First-principles data

NbTaAs$_2$O$_{10}$ in Pm, no. 6 | HSE06 | calculated minimum direct band gap: 2.159 eV
W$_3$TeO$_{12}$ in Pmmm, no. 47 | PBEsol (remark: doubtful: it includes the strain energy of another functional's geometry) | ΔH$_f$: -1.81 eV per atom
RuCu in R-3m | PBEsol (remark: without LO-TO splitting) | top zone-centre optical mode: 273 1/cm
InGa2N2Sb in Imm2, -2% biaxial strain in the (001) plane | PBEsol (remark: doubtful) | strain-induced change in total energy: 6.852 meV atom⁻¹